Simulation summary

Within r²SCAN, an H atom (neighbours Ga at 1.59 Å (which has 3 O), Ga at 2.18 Å (4 O), In at 2.37 Å (5 O); nearest O at 2.50 and 2.73 Å) at an O vacancy holding one H (charge -1; as H on metal; the missing O was bonded to 1 In, 2 Ga and 1 Zn; nearest metals Ga at 1.9 Å, Ga at 2.2 Å, In at 2.3 Å, Ga at 2.9 Å and Zn at 3.0 Å) in underdense amorphous InGaZnO4 of density 4.75 g/cm³ (remark: such values missed their lab check, which had only other elements; a learned potential made the glass; metals trap two of the electrons, and in HSE06 such forms are almost never as stable as charge +1) is found to have a C_Q(²H) of 0.075 MHz and an EFG asymmetry parameter η of 0.23.